r²SCAN run on tetragonal MoFePtNi(100) surface (space group No. 119), 3.6 Å film (remark: doubtful) finished: near-Fermi-level density of states (DOS, window half-width ≈ 0.2 eV) = 0.725 states/eV per atom, near-EF spin polarization = -15.29 %, largest local magnetic moment (spin contribution) = 3.256 Bohr magnetons